At the harmonic transition-state theory on r²SCAN+rVV10//rev-vdW-DF2 level, the formation of 2 CCC* from open-chain C6* on the Ru(10-15) slab (chain-C6: a chain of bare carbon atoms) (remark: the same calculation in rev-vdW-DF2 missed its lab check on barriers) shows a lg(k_fwd/s⁻¹) at 200 °C of 0.4, a lg(k_fwd/s⁻¹) at 300 °C of 2.6, a lg(k_fwd/s⁻¹) at 400 °C of 4.2 and a log10 of the site-normalized backward rate constant in s⁻¹ at unit coverages, 300 °C of 2.6.
At the harmonic transition-state theory on RPBE//rev-vdW-DF2 level, the reaction Mo(cyclo[CCHCHCHCH])(CH2CHCH2)(CO)2* → Mo(CH2CHCH2)(CO)2* + cyclo[CCHCHCHCH]* on Mo(321) (remark: the saddle has no imaginary mode on a rigid slab) shows a lg(k_fwd/s⁻¹) at 200 °C of 8.6, a lg(k_fwd/s⁻¹) at 300 °C of 9.4, a lg(k_fwd/s⁻¹) at 400 °C of 9.9 and a log10 of the site-normalized backward rate constant in s⁻¹ at unit coverages, 300 °C of -2.8.
At the harmonic transition-state theory on rev-vdW-DF2 level, the reaction BH2* → BH* + H* on Rh(211) (remark: this method missed its lab check on barriers) shows a lg(k_fwd/s⁻¹) at 200 °C of 12.7, a lg(k_fwd/s⁻¹) at 300 °C of 12.8, a lg(k_fwd/s⁻¹) at 400 °C of 12.8 and a log10 of the site-normalized backward rate constant in s⁻¹ at unit coverages, 300 °C of 9.1.
At the harmonic transition-state theory on r²SCAN+rVV10//rev-vdW-DF2 level, the H-elimination step cyclo[CH₂CH₂CH₂CH₂CH₂CH]* → cyclo[CH₂CH₂CH₂CH₂CHCH]* + H* on an Ir(111) slab (remark: the same calculation in rev-vdW-DF2 missed its lab check on barriers) shows a lg(k_fwd/s⁻¹) at 200 °C of 8.0, a lg(k_fwd/s⁻¹) at 300 °C of 9.0, a lg(k_fwd/s⁻¹) at 400 °C of 9.7 and a log10 of the site-normalized backward rate constant in s⁻¹ at unit coverages, 300 °C of 5.8.